{"formula": "RhPBr2", "sg": "P3m1", "xc": "r²SCAN+rVV10", "lattice thermal conductivity along the a axis at 300 K from the Boltzmann transport equation with r2SCAN [W/mK]": 16.83, "κL along b at 300 K (r2SCAN, phonon BTE) [W/mK]": 16.83, "κph ∥ c (300 K, BTE, r2SCAN) [W/mK]": 1.64, "phonon MFP at 50% of cumulative κL at 300 K from the Boltzmann transport equation with r2SCAN [nm]": 38.6, "r2SCAN-BTE orientationally averaged lattice thermal conductivity at 300 K in the isotopically pure limit [W/mK]": 12.02, "relative weight of four-phonon processes in the scattering of heat-conducting phonons at 300 K (r2SCAN Boltzmann transport) [%]": 11.0}